Calculated properties

[PET-OMat-S (machine-learned potential)] InGa5AlP7 (space group R3m): shear modulus (Hill average) = 44.85 GPa, Young's modulus (Hill average) = 111.8 GPa, elastic constant C11 = 138.9 GPa, elastic constant C12 = 43.36 GPa, elastic constant C13 = 35.32 GPa, elastic constant C33 = 155.0 GPa
[GFN1-xTB (tight binding)] Zr4Se3S (space group I4mm) (remark: doubtful: it relaxed to a cell whose proportions differ from the given one's by over 8%): density of states within about 0.4 eV of the Fermi level = 3.696 states/eV per atom, highest zone-centre vibration of the computed cell = 180.3 cm⁻¹